Computed values

GGA-PBE gives W a DOS within ~0.4 eV of E_F of 0.454 states/eV per atom. vdW-DF2 predicts that a Ni2Fe3(0001) slab (space group R-3m) (12.1-Å-thick slab) has a DOS within ~0.2 eV of E_F of 1.177 states/eV per atom, a spin polarization near E_F of -76.31 % and a largest on-site spin moment of 3.080 Bohr magnetons. LDA predicts that a VYAs4(1 0 0) slab (space group Pmn2_1) (7.1-Å-thick slab) has a vacuum work function of 4.41 eV. RPBE predicts that PtRbCsCl6 (space group F-43m) has a volume of 32.1 A^3/atom.